Relaxed structures from a DFT study of the reaction O-SiH2(SiH3)* + O3 → O-SiH(SiH3)(OOOH)* (oxidant's insertion; following O-H* + Si3H8 → O-SiH2(SiH3)* + SiH4; the grafted Si is bonded to one O of the surface) on α-cristobalite SiO2(101) with 4.9 single silanols per nm²

They can include metastable forms and reference structures, such as a clean host or a free molecule. Learned potentials proposed many of the starting structures, and made any amorphous part.

A slab (H20O64Si34), relaxed in r2SCAN+rVV10 with the first 40 atoms held:
118
Lattice="12.8567 0 0 -2.0524 12.6918 0 0 0 25" pbc="T T F"
H 7.08 2.814 6
H 3.353 5.987 6
H -0.375 9.16 6
H 8.755 12.333 6
H 1.73 0.184 6.474
H 10.859 3.357 6.474
H 7.132 6.53 6.474
H 3.405 9.703 6.474
O 5.86 1.102 7.332
O 2.133 4.275 7.332
O 11.262 7.448 7.332
O 7.535 10.621 7.332
Si 6.589 2.542 7.355
Si 2.862 5.715 7.355
Si -0.866 8.888 7.355
Si 8.264 12.061 7.355
Si 2.254 0.295 7.843
O 9.267 0.518 7.774
Si 11.383 3.467 7.843
O 5.539 3.691 7.774
Si 7.656 6.64 7.843
O 1.812 6.864 7.774
Si 3.929 9.813 7.843
O 10.941 10.037 7.774
O 0 2.816 7.898
O 9.129 5.989 7.898
O 5.402 9.162 7.898
O 1.675 12.335 7.898
Si 5.232 0.017 8.345
O 2.383 1.84 8.29
Si 1.505 3.19 8.345
O 11.512 5.013 8.29
Si 10.634 6.363 8.345
O 7.785 8.186 8.29
Si 6.907 9.536 8.345
O 4.058 11.358 8.29
O 7.806 2.577 8.414
O 4.078 5.75 8.414
O 0.351 8.923 8.414
O 9.481 12.096 8.414
Si 10.776 11.238 8.847
Si 9.107 1.72 8.853
O 10.408 2.676 8.863
Si 5.379 4.893 8.853
O 6.681 5.848 8.863
Si 1.649 8.064 8.852
O 2.952 9.02 8.865
O -0.773 12.188 8.866
O 5.25 0.63 9.84
O 1.531 3.824 9.828
O 10.668 7.01 9.82
O 6.927 10.178 9.824
O 1.452 7.487 10.349
O 10.534 10.661 10.335
O 8.93 1.15 10.353
O 5.196 4.329 10.356
O 0.119 2.122 11.243
O 9.228 5.321 11.214
O 5.479 8.509 11.232
Si 4.615 0.396 11.303
Si 0.874 3.555 11.272
Si 10.001 6.743 11.258
Si 6.267 9.925 11.27
O 1.75 11.684 11.297
O 3.611 1.616 11.644
O -0.161 4.745 11.618
O 8.971 7.935 11.602
O 5.252 11.127 11.626
Si 9.414 1.355 11.887
Si 5.686 4.54 11.887
Si 1.933 7.674 11.884
Si 11.047 10.831 11.857
O -0.341 10.182 12.003
O 10.886 0.739 12.123
O 7.157 3.926 12.123
O 3.412 7.075 12.106
O 9.538 2.921 12.269
O 5.799 6.104 12.274
O 2.033 9.235 12.291
O -1.659 12.386 12.272
O 5.777 0.4 12.425
Si 12.437 1.087 12.377
O 2.036 3.588 12.397
Si 8.705 4.298 12.365
O 11.163 6.758 12.383
Si 4.951 7.474 12.368
O 7.434 9.925 12.389
Si 1.177 10.603 12.353
O 8.361 0.585 12.832
Si 3.372 2.758 12.767
O 4.64 3.757 12.841
Si -0.384 5.884 12.751
O 0.898 6.867 12.832
Si 8.745 9.054 12.753
O 10.021 10.047 12.831
Si 5.063 12.247 12.788
O -0.193 1.766 13.841
O 8.924 5.007 13.818
O 5.124 8.175 13.829
O 1.299 11.249 13.829
H 0.707 1.717 14.19
O 3.024 2.091 14.212
H 9.822 4.953 14.173
O -0.743 5.183 14.176
H 6.019 8.177 14.195
O 8.415 8.329 14.171
O 4.895 11.554 14.239
H 8.727 7.424 14.286
H 4.806 10.596 14.273
H -0.357 4.319 14.356
H 3.628 1.432 14.564
H -0.921 8.472 14.8
Si 1.302 10.66 15.377
H 2.47 9.76 15.559
Si -0.708 9.532 15.818
H 11.01 10.483 15.777
H 1.468 11.837 16.268
H -0.639 8.907 17.164

A slab (H20O64Si34), relaxed in r2SCAN+rVV10 with the first 40 atoms held:
118
Lattice="12.8567 0 0 -2.0524 12.6918 0 0 0 25" pbc="T T F"
H 7.08 2.814 6
H 3.353 5.987 6
H -0.375 9.16 6
H 8.755 12.333 6
H 1.73 0.184 6.474
H 10.859 3.357 6.474
H 7.132 6.53 6.474
H 3.405 9.703 6.474
O 5.86 1.102 7.332
O 2.133 4.275 7.332
O 11.262 7.448 7.332
O 7.535 10.621 7.332
Si 6.589 2.542 7.355
Si 2.862 5.715 7.355
Si -0.866 8.888 7.355
Si 8.264 12.061 7.355
Si 2.254 0.295 7.843
O 9.267 0.518 7.774
Si 11.383 3.467 7.843
O 5.539 3.691 7.774
Si 7.656 6.64 7.843
O 1.812 6.864 7.774
Si 3.929 9.813 7.843
O 10.941 10.037 7.774
O 0 2.816 7.898
O 9.129 5.989 7.898
O 5.402 9.162 7.898
O 1.675 12.335 7.898
Si 5.232 0.017 8.345
O 2.383 1.84 8.29
Si 1.505 3.19 8.345
O 11.512 5.013 8.29
Si 10.634 6.363 8.345
O 7.785 8.186 8.29
Si 6.907 9.536 8.345
O 4.058 11.358 8.29
O 7.806 2.577 8.414
O 4.078 5.75 8.414
O 0.351 8.923 8.414
O 9.481 12.096 8.414
Si 10.775 11.237 8.849
Si 9.107 1.719 8.852
O 10.408 2.676 8.863
Si 5.379 4.893 8.852
O 6.681 5.848 8.863
Si 1.65 8.066 8.854
O 2.953 9.021 8.864
O -0.774 12.187 8.866
O 5.247 0.635 9.838
O 1.529 3.82 9.829
O 10.668 7.008 9.821
O 6.929 10.18 9.822
O 10.53 10.661 10.337
O 8.926 1.149 10.352
O 5.195 4.323 10.353
O 1.46 7.5 10.357
O 0.109 2.119 11.243
O 9.226 5.317 11.214
O 5.478 8.507 11.223
Si 4.606 0.39 11.298
Si 0.87 3.549 11.272
Si 9.998 6.74 11.257
Si 6.265 9.925 11.264
O 1.753 11.671 11.27
O 3.599 1.604 11.649
O -0.162 4.744 11.616
O 8.966 7.931 11.598
O 5.249 11.125 11.617
Si 9.408 1.35 11.886
Si 5.683 4.535 11.883
Si 1.932 7.685 11.896
Si 11.044 10.826 11.86
O -0.342 10.18 12
O 10.879 0.732 12.123
O 7.154 3.924 12.123
O 3.412 7.09 12.128
O 9.532 2.915 12.27
O 5.794 6.1 12.265
O 2.029 9.244 12.317
Si 1.172 10.613 12.35
O -1.668 12.381 12.275
O 5.767 0.397 12.422
Si 12.429 1.082 12.377
O 2.03 3.578 12.399
Si 8.702 4.294 12.364
O 11.158 6.755 12.385
Si 4.957 7.475 12.365
O 7.43 9.928 12.385
Si -0.386 5.882 12.748
Si 8.738 9.051 12.747
O 8.352 0.579 12.829
Si 3.369 2.752 12.771
O 4.637 3.751 12.835
O 0.892 6.869 12.831
O 10.02 10.036 12.834
Si 5.052 12.242 12.78
O -0.205 1.765 13.841
O 8.922 5.003 13.818
O 5.165 8.178 13.822
O 1.287 11.313 13.792
H 0.688 1.702 14.202
O 3.027 2.103 14.223
H 9.821 4.95 14.171
O -0.745 5.18 14.173
H 6.066 8.158 14.174
O 8.386 8.322 14.16
O 4.852 11.54 14.224
H 8.715 7.425 14.287
H 4.927 10.581 14.274
H -0.357 4.317 14.354
H 3.667 1.514 14.634
H 1.991 8.102 15.431
Si 1.299 11.199 15.43
H -0.109 11.19 15.908
H 1.933 12.447 15.94
H 3.889 9.437 16.134
Si 2.416 9.292 16.212
H 2.031 9.098 17.635

A slab (H20O64Si34), relaxed in r2SCAN+rVV10 with the first 40 atoms held:
118
Lattice="12.8567 0 0 -2.0524 12.6918 0 0 0 25" pbc="T T F"
H 7.08 2.814 6
H 3.353 5.987 6
H -0.375 9.16 6
H 8.755 12.333 6
H 1.73 0.184 6.474
H 10.859 3.357 6.474
H 7.132 6.53 6.474
H 3.405 9.703 6.474
O 5.86 1.102 7.332
O 2.133 4.275 7.332
O 11.262 7.448 7.332
O 7.535 10.621 7.332
Si 6.589 2.542 7.355
Si 2.862 5.715 7.355
Si -0.866 8.888 7.355
Si 8.264 12.061 7.355
Si 2.254 0.295 7.843
O 9.267 0.518 7.774
Si 11.383 3.467 7.843
O 5.539 3.691 7.774
Si 7.656 6.64 7.843
O 1.812 6.864 7.774
Si 3.929 9.813 7.843
O 10.941 10.037 7.774
O 0 2.816 7.898
O 9.129 5.989 7.898
O 5.402 9.162 7.898
O 1.675 12.335 7.898
Si 5.232 0.017 8.345
O 2.383 1.84 8.29
Si 1.505 3.19 8.345
O 11.512 5.013 8.29
Si 10.634 6.363 8.345
O 7.785 8.186 8.29
Si 6.907 9.536 8.345
O 4.058 11.358 8.29
O 7.806 2.577 8.414
O 4.078 5.75 8.414
O 0.351 8.923 8.414
O 9.481 12.096 8.414
Si 10.775 11.237 8.849
Si 9.107 1.719 8.853
O 10.408 2.676 8.863
Si 5.379 4.893 8.852
O 6.681 5.848 8.863
Si 1.65 8.066 8.854
O 2.953 9.021 8.864
O -0.774 12.187 8.866
O 5.247 0.636 9.838
O 1.529 3.822 9.828
O 10.668 7.008 9.821
O 6.929 10.18 9.822
O 10.529 10.661 10.337
O 8.928 1.149 10.352
O 5.195 4.322 10.352
O 1.461 7.502 10.359
O 0.112 2.118 11.24
O 9.224 5.317 11.213
O 5.477 8.508 11.226
Si 4.606 0.389 11.298
Si 0.87 3.55 11.271
Si 9.997 6.74 11.256
Si 6.264 9.925 11.265
O 1.758 11.668 11.271
O 3.596 1.601 11.65
O -0.165 4.741 11.615
O 8.965 7.932 11.597
O 5.25 11.127 11.618
Si 9.409 1.351 11.887
Si 5.682 4.533 11.883
Si 1.931 7.685 11.899
Si 11.043 10.826 11.86
O -0.342 10.181 11.997
O 10.881 0.734 12.125
O 7.154 3.923 12.124
O 3.411 7.091 12.131
O 9.533 2.916 12.27
O 5.793 6.098 12.265
O 2.025 9.242 12.325
O -1.667 12.381 12.276
O 5.769 0.401 12.42
Si 12.432 1.084 12.377
O 2.03 3.58 12.397
Si 8.702 4.294 12.364
O 11.157 6.755 12.384
Si 4.957 7.475 12.368
O 7.43 9.928 12.386
Si 1.172 10.613 12.351
Si -0.388 5.88 12.747
Si 8.738 9.051 12.747
O 8.354 0.579 12.83
Si 3.367 2.75 12.77
O 4.636 3.748 12.835
O 0.891 6.865 12.83
O 10.02 10.036 12.834
Si 5.051 12.245 12.78
O -0.199 1.768 13.839
O 8.923 5.005 13.816
O 5.169 8.173 13.826
O 1.285 11.32 13.792
H 0.699 1.718 14.192
O 3.018 2.1 14.22
H 9.823 4.953 14.168
O -0.748 5.177 14.172
H 6.071 8.152 14.175
O 8.388 8.32 14.159
O 4.843 11.543 14.223
H 8.712 7.421 14.282
H 4.949 10.587 14.277
H -0.363 4.313 14.351
H 3.638 1.479 14.616
Si 1.259 11.188 15.429
H 2.022 8.112 15.453
H -0.159 11.123 15.872
H 1.837 12.454 15.963
H 3.893 9.491 16.147
Si 2.423 9.316 16.225
H 2.041 9.124 17.649

A slab (H20O64Si34), relaxed in r2SCAN+rVV10 with the first 40 atoms held:
118
Lattice="12.8567 0 0 -2.0524 12.6918 0 0 0 25" pbc="T T F"
H 7.08 2.814 6
H 3.353 5.987 6
H -0.375 9.16 6
H 8.755 12.333 6
H 1.73 0.184 6.474
H 10.859 3.357 6.474
H 7.132 6.53 6.474
H 3.405 9.703 6.474
O 5.86 1.102 7.332
O 2.133 4.275 7.332
O 11.262 7.448 7.332
O 7.535 10.621 7.332
Si 6.589 2.542 7.355
Si 2.862 5.715 7.355
Si -0.866 8.888 7.355
Si 8.264 12.061 7.355
Si 2.254 0.294 7.843
O 9.266 0.518 7.774
Si 11.383 3.467 7.843
O 5.539 3.691 7.774
Si 7.656 6.64 7.843
O 1.812 6.864 7.774
Si 3.929 9.813 7.843
O 10.942 10.037 7.774
O 0 2.816 7.898
O 9.129 5.989 7.898
O 5.402 9.162 7.898
O 1.675 12.335 7.898
Si 5.232 0.017 8.345
O 2.383 1.84 8.29
Si 1.505 3.19 8.345
O 11.512 5.013 8.29
Si 10.634 6.363 8.345
O 7.785 8.186 8.29
Si 6.907 9.536 8.345
O 4.058 11.358 8.29
O 7.806 2.577 8.414
O 4.078 5.75 8.414
O 0.351 8.923 8.414
O 9.48 12.096 8.414
Si 9.108 1.722 8.847
Si 10.777 11.238 8.849
O 10.409 2.678 8.863
Si 5.378 4.891 8.854
O 6.679 5.848 8.863
Si 1.648 8.065 8.854
O 2.953 9.019 8.865
O -0.774 12.189 8.865
O 5.263 0.628 9.839
O 1.539 3.837 9.821
O 10.662 7.015 9.819
O 6.91 10.161 9.835
O 8.937 1.15 10.345
O 5.195 4.301 10.348
O 10.546 10.665 10.341
O 1.438 7.501 10.354
O 0.147 2.127 11.232
O 9.197 5.35 11.21
Si 4.619 0.389 11.295
Si 0.889 3.566 11.266
Si 9.991 6.76 11.257
O 5.482 8.526 11.315
Si 6.272 9.937 11.3
O 1.765 11.673 11.291
O 3.604 1.603 11.621
O -0.158 4.745 11.612
O 8.975 7.961 11.608
O 5.274 11.158 11.65
Si 9.445 1.385 11.863
Si 5.684 4.515 11.88
Si 1.931 7.666 11.888
Si 11.071 10.838 11.861
O -0.316 10.191 12.006
O 10.911 0.761 12.105
O 7.159 3.904 12.118
O 3.403 7.043 12.075
O 9.566 2.951 12.231
O 5.797 6.081 12.24
O 2.043 9.221 12.323
O -1.64 12.395 12.268
O 5.777 0.41 12.425
Si 12.463 1.098 12.369
O 2.054 3.603 12.389
Si 8.7 4.307 12.354
O 11.155 6.753 12.381
Si 4.934 7.44 12.395
O 7.455 9.963 12.405
Si 1.203 10.598 12.364
Si -0.391 5.88 12.746
O 8.392 0.627 12.822
Si 3.371 2.737 12.754
O 4.645 3.727 12.84
O 0.889 6.865 12.834
Si 8.761 9.079 12.763
O 10.048 10.056 12.838
Si 5.083 12.299 12.785
O -0.17 1.782 13.832
O 8.92 4.996 13.815
O 1.341 11.315 13.823
O 5.032 8.029 13.898
H 0.737 1.751 14.167
O 3.011 2.025 14.176
H 9.823 4.951 14.161
O -0.756 5.171 14.167
O 8.436 8.366 14.187
O 4.937 11.649 14.247
H -0.375 4.303 14.34
H 8.725 7.455 14.306
H 5.906 8.214 14.261
H 3.435 1.181 14.362
H 1.614 10.764 14.56
H 8.763 11.916 14.571
H 9.806 1.247 15.449
Si 5.8 11.404 15.632
Si 7.887 12.472 15.63
H 5.99 9.943 15.818
H 4.968 11.892 16.762
H 8.516 12.21 16.952

A slab (H20O67Si34), relaxed in r2SCAN+rVV10 with the first 40 atoms held:
121
Lattice="12.8567 0 0 -2.0524 12.6918 0 0 0 25" pbc="T T F"
H 7.08 2.814 6
H 3.353 5.987 6
H -0.375 9.16 6
H 8.755 12.333 6
H 1.73 0.184 6.474
H 10.859 3.357 6.474
H 7.132 6.53 6.474
H 3.405 9.703 6.474
O 5.86 1.102 7.332
O 2.133 4.275 7.332
O 11.262 7.448 7.332
O 7.535 10.621 7.332
Si 6.589 2.542 7.355
Si 2.862 5.715 7.355
Si -0.866 8.888 7.355
Si 8.264 12.061 7.355
Si 2.254 0.294 7.843
O 9.266 0.518 7.774
Si 11.383 3.467 7.843
O 5.539 3.691 7.774
Si 7.656 6.64 7.843
O 1.812 6.864 7.774
Si 3.929 9.813 7.843
O 10.942 10.037 7.774
O 0 2.816 7.898
O 9.129 5.989 7.898
O 5.402 9.162 7.898
O 1.675 12.335 7.898
Si 5.232 0.017 8.345
O 2.383 1.84 8.29
Si 1.505 3.19 8.345
O 11.512 5.013 8.29
Si 10.634 6.363 8.345
O 7.785 8.186 8.29
Si 6.907 9.536 8.345
O 4.058 11.358 8.29
O 7.806 2.577 8.414
O 4.078 5.75 8.414
O 0.351 8.923 8.414
O 9.48 12.096 8.414
Si 9.107 1.721 8.848
Si 10.778 11.239 8.848
O 10.408 2.677 8.863
Si 5.376 4.889 8.852
O 6.678 5.846 8.865
Si 1.65 8.067 8.853
O 2.954 9.019 8.865
O -0.773 12.191 8.864
O 5.272 0.643 9.831
O 1.548 3.842 9.818
O 10.635 7.003 9.828
O 6.918 10.158 9.833
O 8.938 1.136 10.343
O 5.173 4.286 10.336
O 10.564 10.67 10.342
O 1.449 7.517 10.362
O 0.132 2.152 11.223
Si 4.63 0.384 11.282
Si 0.897 3.579 11.263
O 9.206 5.364 11.289
Si 9.999 6.775 11.294
O 5.495 8.515 11.315
Si 6.291 9.925 11.299
O 1.808 11.651 11.262
O 3.597 1.577 11.621
O -0.132 4.77 11.611
O 5.277 11.141 11.636
O 8.999 7.985 11.666
Si 9.455 1.372 11.859
Si 5.687 4.48 11.861
Si 1.951 7.676 11.893
Si -1.755 10.864 11.855
O -0.286 10.216 12.006
O 10.921 0.745 12.098
O 7.156 3.848 12.056
O 3.423 7.049 12.081
O 9.572 2.937 12.219
O 5.813 6.047 12.216
O -1.602 12.427 12.242
O 2.077 9.23 12.347
O 5.794 0.414 12.407
Si 12.469 1.11 12.355
O 2.062 3.592 12.385
Si 8.679 4.277 12.374
O 11.192 6.771 12.386
Si 4.97 7.409 12.382
O 7.469 9.967 12.401
Si 1.233 10.611 12.366
O 8.41 0.601 12.826
Si 3.372 2.716 12.752
O 4.65 3.701 12.834
Si -0.363 5.892 12.758
O 0.917 6.883 12.85
Si 8.798 9.128 12.805
O 10.08 10.111 12.846
Si 5.091 12.29 12.758
O -0.178 1.791 13.824
O 1.355 11.334 13.822
O 8.769 4.874 13.876
O 5.259 7.921 13.893
H 0.729 1.768 14.162
O 3.013 1.997 14.171
H 9.638 5.112 14.219
O -0.685 5.174 14.179
O 4.906 11.614 14.212
H 3.367 1.11 14.307
H -0.425 4.252 14.279
H 4.637 8.508 14.34
O 8.63 8.515 14.291
H 7.809 8.045 14.469
H 1.94 10.912 14.463
H 8.654 11.824 14.563
O 3.197 9.581 15.33
H 9.749 1.128 15.582
Si 5.689 11.36 15.633
Si 7.828 12.344 15.676
H 5.82 9.89 15.849
O 2.675 8.874 16.277
O 3.201 7.763 16.502
H 4.841 11.902 16.728
H 8.45 11.987 16.978

A slab (H20O67Si34), relaxed in r2SCAN+rVV10 with the first 40 atoms held:
121
Lattice="12.8567 0 0 -2.0524 12.6918 0 0 0 25" pbc="T T F"
H 7.08 2.814 6
H 3.353 5.987 6
H -0.375 9.16 6
H 8.755 12.333 6
H 1.73 0.184 6.474
H 10.859 3.357 6.474
H 7.132 6.53 6.474
H 3.405 9.703 6.474
O 5.86 1.102 7.332
O 2.133 4.275 7.332
O 11.262 7.448 7.332
O 7.535 10.621 7.332
Si 6.589 2.542 7.355
Si 2.862 5.715 7.355
Si -0.866 8.888 7.355
Si 8.264 12.061 7.355
Si 2.254 0.294 7.843
O 9.266 0.518 7.774
Si 11.383 3.467 7.843
O 5.539 3.691 7.774
Si 7.656 6.64 7.843
O 1.812 6.864 7.774
Si 3.929 9.813 7.843
O 10.942 10.037 7.774
O 0 2.816 7.898
O 9.129 5.989 7.898
O 5.402 9.162 7.898
O 1.675 12.335 7.898
Si 5.232 0.017 8.345
O 2.383 1.84 8.29
Si 1.505 3.19 8.345
O 11.512 5.013 8.29
Si 10.634 6.363 8.345
O 7.785 8.186 8.29
Si 6.907 9.536 8.345
O 4.058 11.358 8.29
O 7.806 2.577 8.414
O 4.078 5.75 8.414
O 0.351 8.923 8.414
O 9.48 12.096 8.414
Si 10.774 11.238 8.846
Si 9.108 1.721 8.852
O 10.409 2.677 8.863
Si 5.378 4.892 8.853
O 6.679 5.848 8.863
Si 1.65 8.064 8.855
O 2.952 9.02 8.864
O -0.773 12.186 8.867
O 5.262 0.64 9.834
O 1.534 3.83 9.825
O 10.674 7.015 9.817
O 6.914 10.162 9.834
O 5.193 4.308 10.348
O 10.516 10.665 10.334
O 8.94 1.157 10.356
O 1.457 7.489 10.353
O 0.129 2.128 11.24
O 9.208 5.34 11.198
Si 9.998 6.752 11.25
Si 4.617 0.399 11.29
Si 0.881 3.563 11.271
O 5.474 8.534 11.309
Si 6.276 9.94 11.299
O 1.788 11.67 11.28
O 3.596 1.606 11.621
O -0.159 4.749 11.618
O 8.977 7.953 11.59
O 5.29 11.169 11.648
Si 11.049 10.838 11.848
Si 9.431 1.383 11.884
Si 5.68 4.525 11.879
Si 1.93 7.684 11.891
O -0.34 10.185 11.971
O 10.897 0.759 12.135
O 7.156 3.919 12.117
O 3.403 7.076 12.125
O 5.789 6.091 12.243
O 9.554 2.951 12.255
O 2.023 9.246 12.288
Si 1.173 10.615 12.342
O -1.657 12.39 12.266
O 5.774 0.426 12.419
Si 12.451 1.097 12.378
O 2.043 3.594 12.396
Si 8.698 4.314 12.351
O 11.153 6.754 12.382
Si 4.942 7.459 12.406
O 7.46 9.942 12.402
O 8.373 0.63 12.839
Si 3.369 2.74 12.757
O 4.641 3.734 12.835
Si -0.388 5.887 12.75
O 0.887 6.875 12.83
Si 8.765 9.059 12.754
O 10.047 10.048 12.847
Si 5.072 12.298 12.787
O -0.163 1.771 13.843
O 8.915 5.034 13.802
O 1.261 11.357 13.789
O 5.102 8.06 13.904
H 0.748 1.747 14.166
O 3.019 2.041 14.186
H 9.815 4.985 14.155
O -0.751 5.18 14.173
H 8.677 7.376 14.224
H 5.998 8.226 14.222
O 8.481 8.319 14.175
O 4.901 11.598 14.221
H -0.368 4.314 14.349
H 3.525 1.257 14.431
H 0.635 11.049 14.46
O -0.502 8.676 14.678
H 2.429 8.873 14.906
O -1.244 9.356 15.432
H 5.136 0.01 15.639
O -0.968 10.591 15.555
Si 4.074 11.588 15.638
Si 2.987 9.553 16.095
H 5.043 11.865 16.731
H 3.865 8.622 16.845
H 1.846 9.923 16.988

A slab (H20O67Si34), relaxed in r2SCAN+rVV10 with the first 40 atoms held:
121
Lattice="12.8567 0 0 -2.0524 12.6918 0 0 0 25" pbc="T T F"
H 7.08 2.814 6
H 3.353 5.987 6
H -0.375 9.16 6
H 8.755 12.333 6
H 1.73 0.184 6.474
H 10.859 3.357 6.474
H 7.132 6.53 6.474
H 3.405 9.703 6.474
O 5.86 1.102 7.332
O 2.133 4.275 7.332
O 11.262 7.448 7.332
O 7.535 10.621 7.332
Si 6.589 2.542 7.355
Si 2.862 5.715 7.355
Si -0.866 8.888 7.355
Si 8.264 12.061 7.355
Si 2.254 0.294 7.843
O 9.266 0.518 7.774
Si 11.383 3.467 7.843
O 5.539 3.691 7.774
Si 7.656 6.64 7.843
O 1.812 6.864 7.774
Si 3.929 9.813 7.843
O 10.942 10.037 7.774
O 0 2.816 7.898
O 9.129 5.989 7.898
O 5.402 9.162 7.898
O 1.675 12.335 7.898
Si 5.232 0.017 8.345
O 2.383 1.84 8.29
Si 1.505 3.19 8.345
O 11.512 5.013 8.29
Si 10.634 6.363 8.345
O 7.785 8.186 8.29
Si 6.907 9.536 8.345
O 4.058 11.358 8.29
O 7.806 2.577 8.414
O 4.078 5.75 8.414
O 0.351 8.923 8.414
O 9.48 12.096 8.414
Si 9.108 1.72 8.849
Si 1.65 8.067 8.85
Si 10.778 11.239 8.848
O 10.407 2.678 8.862
Si 5.375 4.889 8.852
O 6.678 5.846 8.866
O 2.955 9.018 8.867
O -0.772 12.19 8.864
O 5.279 0.64 9.832
O 1.549 3.842 9.818
O 10.643 6.999 9.83
O 6.915 10.153 9.837
O 8.943 1.134 10.342
O 5.164 4.293 10.338
O 10.558 10.672 10.341
O 1.444 7.509 10.354
O 0.128 2.144 11.209
Si 4.64 0.374 11.284
Si 0.896 3.568 11.262
O 9.197 5.37 11.287
Si 10.002 6.774 11.294
O 5.522 8.508 11.338
Si 6.303 9.929 11.312
O 1.817 11.641 11.257
O 3.598 1.561 11.618
O -0.131 4.758 11.617
O 9.015 7.995 11.658
O 5.287 11.137 11.655
Si 9.453 1.372 11.861
Si 5.677 4.468 11.864
Si 1.944 7.668 11.881
Si -1.75 10.868 11.85
O 7.151 3.846 12.047
O -0.284 10.211 11.984
O 10.919 0.744 12.104
O 3.416 7.035 12.074
O 9.573 2.941 12.211
O -1.596 12.429 12.239
O 5.785 6.031 12.255
O 2.066 9.216 12.347
O 5.794 0.402 12.416
Si 12.468 1.109 12.351
O 2.062 3.573 12.384
Si 8.674 4.277 12.368
O 11.191 6.756 12.392
Si 4.959 7.409 12.379
O 7.487 9.969 12.407
Si 1.234 10.604 12.353
O 8.401 0.616 12.824
Si 3.369 2.694 12.752
O 4.647 3.682 12.837
Si -0.362 5.88 12.763
O 0.916 6.876 12.846
Si 8.817 9.131 12.805
Si 5.098 12.287 12.78
O 10.095 10.116 12.853
O -0.172 1.804 13.811
O 1.359 11.337 13.805
O 8.75 4.872 13.871
O 5.19 8.06 13.854
H 0.731 1.767 14.157
O 3.016 1.975 14.171
H 9.611 5.128 14.218
O -0.665 5.173 14.193
O 4.924 11.623 14.236
H 3.366 1.086 14.303
H -0.428 4.243 14.285
O 8.661 8.497 14.283
H 7.809 8.099 14.486
H 1.761 10.825 14.516
H 4.776 7.646 14.618
O 2.172 8.217 15.346
O 2.827 9.306 15.398
O 2.834 7.148 15.452
Si 5.71 11.407 15.666
H 6.961 12.208 15.685
H 6.066 9.976 15.824
H 5.938 0.823 17.203
H 2.996 11.284 17.313
Si 4.252 12.084 17.368
H 4.864 11.892 18.708

A slab (H20O67Si34), relaxed in r2SCAN+rVV10 with the first 40 atoms held:
121
Lattice="12.8567 0 0 -2.0524 12.6918 0 0 0 25" pbc="T T F"
H 7.08 2.814 6
H 3.353 5.987 6
H -0.375 9.16 6
H 8.755 12.333 6
H 1.73 0.184 6.474
H 10.859 3.357 6.474
H 7.132 6.53 6.474
H 3.405 9.703 6.474
O 5.86 1.102 7.332
O 2.133 4.275 7.332
O 11.262 7.448 7.332
O 7.535 10.621 7.332
Si 6.589 2.542 7.355
Si 2.862 5.715 7.355
Si -0.866 8.888 7.355
Si 8.264 12.061 7.355
Si 2.254 0.294 7.843
O 9.266 0.518 7.774
Si 11.383 3.467 7.843
O 5.539 3.691 7.774
Si 7.656 6.64 7.843
O 1.812 6.864 7.774
Si 3.929 9.813 7.843
O 10.942 10.037 7.774
O 0 2.816 7.898
O 9.129 5.989 7.898
O 5.402 9.162 7.898
O 1.675 12.335 7.898
Si 5.232 0.017 8.345
O 2.383 1.84 8.29
Si 1.505 3.19 8.345
O 11.512 5.013 8.29
Si 10.634 6.363 8.345
O 7.785 8.186 8.29
Si 6.907 9.536 8.345
O 4.058 11.358 8.29
O 7.806 2.577 8.414
O 4.078 5.75 8.414
O 0.351 8.923 8.414
O 9.48 12.096 8.414
Si 9.108 1.722 8.846
O 10.409 2.678 8.863
Si 5.377 4.89 8.855
O 6.678 5.848 8.864
Si 1.649 8.066 8.854
O 2.954 9.018 8.865
Si 10.776 11.238 8.85
O -0.774 12.189 8.865
O 5.27 0.628 9.839
O 1.539 3.836 9.821
O 10.662 7.012 9.82
O 6.906 10.158 9.837
O 8.935 1.148 10.343
O 5.192 4.303 10.349
O 10.541 10.666 10.341
O 1.445 7.505 10.356
O 0.146 2.12 11.226
O 9.187 5.346 11.206
Si 4.618 0.375 11.29
Si 0.889 3.559 11.266
Si 9.986 6.754 11.255
O 5.486 8.516 11.32
Si 6.271 9.932 11.302
O 1.768 11.658 11.268
O 3.599 1.587 11.613
O -0.16 4.737 11.614
O 8.971 7.956 11.606
O 5.27 11.147 11.659
Si 9.442 1.384 11.86
Si 5.676 4.505 11.884
Si 1.925 7.673 11.893
Si 11.07 10.835 11.861
O -0.317 10.192 11.997
O 10.907 0.76 12.102
O 7.153 3.899 12.12
O 3.397 7.05 12.098
O 9.562 2.95 12.23
O 5.783 6.07 12.255
O 2.044 9.227 12.332
O -1.645 12.391 12.273
O 5.769 0.394 12.428
Si 12.46 1.095 12.366
O 2.053 3.591 12.388
Si 8.694 4.305 12.351
O 11.146 6.742 12.383
Si 4.933 7.435 12.399
O 7.455 9.96 12.406
Si 1.199 10.606 12.365
Si -0.396 5.873 12.745
O 8.386 0.626 12.817
Si 3.366 2.716 12.752
O 4.639 3.71 12.839
O 0.878 6.865 12.827
Si 8.761 9.074 12.762
O 10.05 10.048 12.838
Si 5.081 12.294 12.788
O -0.174 1.788 13.827
O 8.914 4.996 13.812
O 1.32 11.334 13.813
O 5.044 8.035 13.903
H 0.733 1.753 14.164
O 3.01 1.991 14.167
H 9.817 4.949 14.158
O -0.752 5.165 14.168
H 5.925 8.228 14.245
O 8.426 8.359 14.183
H 3.373 1.108 14.308
H -0.382 4.29 14.331
H 8.724 7.451 14.305
O 4.952 11.65 14.257
H 1.746 10.831 14.522
H 8.795 11.925 14.543
O 2.03 8.122 15.225
H 9.846 1.279 15.379
Si 5.833 11.44 15.638
Si 7.92 12.506 15.589
O 3.022 9.973 15.719
O 2.996 8.703 15.773
H 6.038 9.984 15.852
H 5.027 11.957 16.773
H 8.55 12.271 16.917
